{"formula": "CsNdS2", "sg": "R-3m", "xc": "r²SCAN+rVV10", "bulk modulus [GPa]": 44}
{"formula": "rock-salt CaTe", "sg": "Fm-3m", "xc": "evGW0 from r²SCAN", "least direct gap by evGW0 [eV]": 4.53}
{"formula": "Cs2MgBr4", "sg": "Pnma", "xc": "r²SCAN+rVV10", "volume [Å³ per atom]": 38}
{"formula": "Fe2AlB2", "sg": "Cmmm", "case": "(111) surface, sites: 1", "xc": "RPA, on RPBE's structures", "adsorption energy of H in the RPA [eV]": -0.38}
{"formula": "Mg₃Ag₄Ga(011̄8) slab", "sg": "R3̄m, no. 166", "xc": "RPBE", "adsorption energy of Cl by RPBE [eV]": -1.472}
{"formula": "Bi₅S₇", "sg": "C2/m, no. 12", "xc": "DFT (r2SCAN)", "net magnetic moment [μB per atom]": 0.0}
{"formula": "BaNi3Si2", "sg": "P63/mmc", "xc": "DFT (r2SCAN)", "shear modulus [GPa]": 39, "Young's modulus [GPa]": 103}
{"formula": "Th₅OsPt₄", "sg": "I4/m, no. 87", "xc": "r²SCAN+rVV10", "formation energy [eV per atom]": -1.1}
{"formula": "Ti₇Nb₈C₁₆Sb", "sg": "P1̄, no. 2", "case": "treated as non-magnetic", "xc": "DFT (r2SCAN)", "formation energy [eV per atom]": -0.6}
{"formula": "wurtzite GaN", "sg": "P63mc", "case": "Si on N's site", "xc": "r²SCAN, against HSE06's band edges", "defect's donor level, below the conduction-band bottom [eV]": 1.94, "defect's acceptor level, above the valence-band top [eV]": 1.82, "defect's deepest level, from the nearer band edge [eV]": 1.38}
{"formula": "RhRuO₄", "sg": "Cmmm, no. 65", "xc": "DFT (r2SCAN)", "largest atomic moment [μB]": 0.38, "magnetisation [T]": 0.00, "size of the spin polarisation at Fermi level [%]": 0.00, "lead of parallel spins over the best other order [meV per magnetic atom]": -13}
{"formula": "G-La₂Si₂O₇", "xc": "r²SCAN+rVV10", "surface energy of the lowest termination of the easiest face [J/m²]": 0.97}
{"formula": "Gd₂Co₂Hg", "sg": "Cmmm, no. 65", "xc": "DFT (r2SCAN)", "volume [Å³ per atom]": 21}
{"formula": "In12V3ReO28", "sg": "Imm2", "xc": "r²SCANh", "calculated band gap [eV]": 0.8}
{"formula": "La₄SeS₂", "sg": "R3̄m, no. 166", "xc": "DFT (r2SCAN)", "net magnetic moment [μB per atom]": 0.0}
{"formula": "Au₃₂TeS₁₅(110) slab", "sg": "P4̄3m, no. 215", "xc": "DFT (r2SCAN)", "surface energy [J/m²]": 0.4}